orthorhombic W2O3(PO4)2 (#62), small electron polaron
functional: DFT-r2SCAN
trapping energy: 0.49 eV
level below conduction band: 1.14 eV
distortion energy: 0.65 eV
hopping barrier: 0.18 eV

ZnAl2O4 spinel, small electron polaron
functional: DFT-r2SCAN
remark: no self-trapped carrier was found
trapping energy: 0.00 eV

BaSn2O3 (C2/c), self-trapped electron
functional: DFT-r2SCAN
remark: no self-trapped carrier was found
trapping energy: 0.00 eV

orthorhombic La2TiO5, small electron polaron
functional: DFT-r2SCAN
trapping energy: 0.76 eV
level below conduction band: 1.83 eV
distortion energy: 1.07 eV

monoclinic La2Zr2O7 (lanthanum zirconium oxide) (#12), hole trapped by its own lattice distortion
functional: DFT-r2SCAN
trapping energy: 0.74 eV
level above valence band: 2.04 eV
distortion energy: 1.30 eV

orthorhombic SrIn2S4 (strontium indium sulfide) (#70), hole trapped by its own lattice distortion
functional: r2SCAN+rVV10
trapping energy: 0.02 eV
level above valence band: 0.75 eV
distortion energy: 0.73 eV

monoclinic BaBi2B4O10 (#14), hole trapped by its own lattice distortion
functional: DFT-r2SCAN
trapping energy: 0.51 eV
level above valence band: 1.70 eV
distortion energy: 1.19 eV

hexagonal Ba4Nb2O9 (barium niobium oxide) (#176), hole trapped by its own lattice distortion
functional: DFT-r2SCAN
trapping energy: 0.92 eV
level above valence band: 2.43 eV
distortion energy: 1.51 eV